Computed values

crystal, space group, method, remark, formation energy [eV/atom], experiment
beta-HgS, #216, LAK, doubtful: it includes the strain energy of another functional's geometry, 0.0, "formation enthalpy = -54.26 kJ/mol, or -0.2812 eV/atom (black, 298 K)"
Pb2AgLa, #129, DFT (PBEsol), -, -0.4, -
Cu2BaSe2, #139, DFT-LDA, -, -0.9, -
AgTa2, #164, DFT-LDA, -, 0.4, -
VNbCB, R3m, MACE-MPA-0 (machine-learned potential), -, -0.5, -
L12 Ir3Nb, -, DFT (PBEsol), -, -0.6, -
ordered Zr0.75Hf0.25N, #65, PET-OMat-S (machine-learned potential), -, -1.8, -
Ba4TeS3, Pm-3m, r²SCAN+D3(BJ), -, -2.3, -
TaNbB2, P-6m2, DFT (PBE), doubtful: it includes the strain energy of another functional's geometry, -0.1, -
VGeSi, P4/nmm, DFT (PBEsol), -, -0.4, -
RhAl2Cu3O6, #12, AM05, doubtful: it includes the strain energy of another functional's geometry, -1.6, -
LuRbTe2, #166, DFT (PBEsol), -, -1.3, -
W2TaAg, #35, DFT (PBEsol), -, 0.2, -
WNbC2, Imm2, DFT (PBEsol), -, -0.2, -
WC-type TaC, #187, DFT (PBEsol), -, -0.2, "TaC (phase not stated): formation enthalpy = -144.1 kJ/mol (single crystal, 298.15 K, extrapolated to x = 1 from TaC_x data, oxygen bomb calorimetry)"
TiWC, P3m1, MACE-MPA-0 (machine-learned potential), -, -0.5, -